{"formula": "monoclinic Mn2P2O7", "sg": "P21/c, no. 14", "case": "-0.8% biaxial strain parallel to (001)", "xc": "LDA", "remark": "not the ground state", "longest distance from Mn to its first shell of neighbours [Å]": 2.262, "strain normal to the (001) plane [%]": 1.028}
{"formula": "monoclinic RuMnP2", "sg": "P21/m, no. 11", "case": "-3% biaxial strain parallel to (100)", "xc": "PBEsol", "longest distance from Mn to its first shell of neighbours [Å]": 2.304, "strain normal to the (100) plane [%]": 2.484}
{"formula": "orthorhombic Ga10Mn2HfSr", "sg": "Pmmm, no. 47", "case": "+1.2% biaxial strain parallel to (001)", "xc": "LDA", "longest distance from Mn to its first shell of neighbours [Å]": 2.466, "strain normal to the (001) plane [%]": -0.706}
{"formula": "orthorhombic Ni2PtMn", "sg": "Pmm2, no. 25", "case": "+1% biaxial strain parallel to (001)", "xc": "PBEsol", "longest distance from Mn to its first shell of neighbours [Å]": 2.727, "strain normal to the (001) plane [%]": -0.925}
{"formula": "orthorhombic Ni2FeMnP2", "sg": "Pmn21, no. 31", "case": "+2% uniaxial deformation along [100]", "xc": "PBE", "longest distance from Mn to its first shell of neighbours [Å]": 2.394, "mean transverse strain [%]": -0.692}
{"formula": "Mn3Fe2RuAs3", "sg": "Amm2", "xc": "PBE", "longest distance from Mn to its first shell of neighbours [Å]": 2.881}
{"formula": "orthorhombic Cu7MnSb4", "sg": "Amm2, no. 38", "case": "+1% uniaxial deformation along [001]", "xc": "PBE", "longest distance from Mn to its first shell of neighbours [Å]": 2.867, "mean transverse strain [%]": -0.377}
{"formula": "CrMn2Ni3P3", "sg": "Amm2", "case": "-3% biaxial strain in the (010) plane", "xc": "PBEsol", "longest distance from Mn to its first shell of neighbours [Å]": 2.644, "strain normal to the (010) plane [%]": 3.555}